DFT results

Formula	Space group	Case	measured	Method	Remark	Result
rhombohedral ordered Mg₀.₈Zn₀.₂Se	R3m	-	-	PBEsol	without LO-TO splitting	highest phonon wavenumber at q = 0 (without LO–TO splitting) 328 1/cm
LuRu2B2	I4/mmm	-	-	HSE06	-	computed energy gap 0.00 eV
rhombohedral cesium hexachloroantimonate (CsSbCl₆)	R3̄	-	-	PBEsol	-	CBM effective mass 1.04 m_0
SrMgPdZn	R3m	-	-	MACE-MPA-0 (machine-learned potential)	-	Voigt–Reuss–Hill shear modulus 15.42 GPa; Hill-averaged Young's modulus 39.80 GPa; elastic stiffness constant C11 71.41 GPa; elastic stiffness constant C12 38.94 GPa; elastic stiffness constant C13 11.79 GPa; elastic stiffness constant C33 40.44 GPa
orthorhombic Pd₂V	Cmcm	-	-	HSE06	-	magnetic moment 0.79 μB/atom
alpha-iron disilicide	-	-	FeSi2 (β, Cmce): band gap 0.85 eV (direct, approximate)	PBEsol	-	computed energy gap 0.00 eV
tetragonal bismuth oxyselenide (Bi₂O₂Se)	I4/mmm	-	-	DD-RSH-CAM	-	computed E_g^dir 2.112 eV
monoclinic CuFe₃Co	P2/m	-	-	PET-OMat-S (machine-learned potential)	-	largest normal-mode wavenumber at the simulation cell's Brillouin-zone center 296.0 1/cm; alloy formation enthalpy from the R3̄m parent compounds CoCu₄ and CoFe₄ 18.23 meV per atom
tetragonal GeSi₂	I4₁/amd	uniaxial [100] strain of -1%	-	r2SCAN	-	strain energy 1.133 meV per atom; uniaxial stress σ (positive in tension) -1.676 GPa
orthorhombic Al₄AuPt₅Ca₂	Cmmm	uniaxial [001] strain of +1.5%	-	r2SCAN	-	mean atomic volume 18.0 Å^3/atom
tetragonal LiLa₅S₈	I4̄	-	-	mBEEF	-	E_f -2.31 eV/atom
SrPtGa2	R-3m	-	-	PBEsol	-	direction-averaged ρλ 11.07 10⁻¹⁶ Ω m²; in-plane ρ_0 × λ (⊥ c) 8.681 10⁻¹⁶ Ω m²; ρλ along the c-axis 24.60 10⁻¹⁶ Ω m²; ν_H 0.308; aggregate compressional wave velocity V_P 3.686 km/s; speed of sound (shear waves, polycrystal) 1.940 km/s